Calculated properties

compound & space group & case & functional & remark & result \\
\hline
ScPdAu4 & - & slab model of the (010) surface, ~9 Å thick, indexed on the ordered crystal's axes, outermost Au replaced by Ag & vdW-DF3-opt2 & - & electronic DOS in a window of about ±0.2 eV centered on the Fermi energy 0.518 states/eV per atom \\
molybdenum mononitride & P3m1, trigonal & Re_Mo defect, 1 of 18 replaced & r2SCAN & - & electronic DOS in a window of about ±0.4 eV centered on the Fermi energy 0.532 states/eV per atom \\
CaCo2P2 & P4/nmm, tetragonal & - & PBEsol & - & lattice parameter along the a axis 3.843 Å; cell parameter along the c axis 9.123 Å; crystal density 5.419 g/cm³; mean nearest-neighbour distance 2.377 Å; smallest interatomic separation 2.206 Å \\
Cr2Rh3Zn & P4/mmm, tetragonal & - & vdW-DF-C09 & doubtful: it includes the strain energy of another functional's geometry & E_f -0.1 eV/atom \\
GdAuSn & P63mc, hexagonal & - & r2SCAN & - & theoretical electronic band gap 0.0 eV \\
V6Mo5Ir & Immm & neutral Ir-on-Mo antisite (site 2 of 3), 24-atom cell & r2SCAN & - & mean outward relaxation of the nearest neighbours around the defect 0.013 Å; maximum host-atom displacement 0.027 Å \\
RuIr4(100) slab & I4/m, tetragonal & t_film = 12.1 Å & PET-OMAD-S (machine-learned potential) & - & surface energy per unit area 3.5 J/m² \\
TiW2NbO8(010) slab & Imm2, orthorhombic & t_film = 3.4 Å & PBEsol & doubtful & electronic DOS in a window of about ±0.2 eV centered on the Fermi energy 0.520 states/eV per atom \\